Calculated properties

Formula & Case & Functional & Remark & ΔE_seg, most stable site, referenced to the like site in bulk CuAl2 (negative for binding) [eV] \\
\hline
Mg replacing Al at the (211) twin in θ-phase CuAl2 & with 1.36 solute atoms per square nanometre & RPBE & not checked against measurements; may include another fault beside the boundary & -0.29 \\